DFT results

PBE0-D3(BJ)//ωB97X-D3(BJ) predicts that the gas-phase conversion of MoO(CH₃O)Cl₃ to MoO(CH₃O)₂Cl₂ via protonolysis by CH₃OH with release of HCl (remark: the same calculation in ωB97M-V missed its lab check on activation energies) has an activation enthalpy ΔH‡ at 298 K for the singlet pathway from isolated reactants of -4.8 kJ/mol.
HSE06 + one-dimensional multiphonon theory predicts that Hg on Sn's site in rutile SnO2 (space group P42/mnm) (net spin 1 μB at charge +1 and 2 μB at charge 0) (remark: other routes probably dominate; such values missed their lab check badly, and real capture can be far faster) has a direct multiphonon electron capture cross-section at 300 K, charge state +1 of 1.3e-18 cm², a direct multiphonon electron capture cross-section at 150 K, charge state +1 of 6.1e-19 cm², a direct multiphonon electron capture cross-section at 450 K, charge state +1 of 3.8e-18 cm², a direct multiphonon electron capture coefficient at 300 K for the defect in charge state +1 of 3.1e-11 cm³/s, a local Arrhenius activation energy of the electron-capture cross-section σ_n at about 300 K, trap charge +1 before capture of 0.06 eV and a hole trapping cross-section at 300 K, direct multiphonon mechanism, trap charge 0 before capture of 2e-18 cm².
r2SCAN molecular dynamics gives one impact of a neutral 50 eV Ar atom on rearranged form of amorphous SiO2 with F (incident at 30° from the normal, on a line that passes 1.22 Å from F at the top and 0.88 Å from O 3.1 Å below the top, slab at 0 K, depths below the host's highest atom, negative above it) (remark: one trajectory, not a mean; a learned potential made the glass) a projectile d_NN (t = 0.8 fs) of 3.23 Å, a projectile d_NN (t = 5 fs) of 2.64 Å, a projectile d_NN (t = 9.2 fs) of 2.09 Å, a projectile d_NN (t = 13.5 fs) of 1.68 Å, a projectile d_NN (t = 18.2 fs) of 1.64 Å and a projectile d_NN (t = 23 fs) of 1.97 Å.
LAK on r2SCAN geometries predicts that an O atom (bonded to 1 Ga and 3 Zn; 3.06 Å from the defect) at interstitial H (charge -1; as a hydroxyl; nearest metals Zn at 2.4 Å, Zn at 2.4 Å, Zn at 2.5 Å, Zn at 2.8 Å and In at 2.9 Å) in amorphous indium gallium zinc oxide with an atomic ratio of In:Ga:Zn = 1:1:2 (remark: such values missed their lab check; a learned potential made the glass; it may ionize in a larger cell; metals trap two of the electrons, and in HSE06 such forms are almost never as stable as charge +1; includes a lasting rearrangement of the glass) has a ¹⁷O quadrupolar coupling constant C_Q of -1.22 MHz.